Ta$_2$N [P$\bar{3}$1m], interstitial carbon (C$_\text{i}$) diffusion, resting state C_N plus kicked-out N, rate-limiting saddle of three-dimensional migration, CN = 4 Ta, off-lattice host N
functional: r²SCAN
vibrational energy ħω of C in the fixed host (lower of two modes across the path): 40 meV
vibrational energy ħω of C in the fixed host (higher of two modes across the path): 128 meV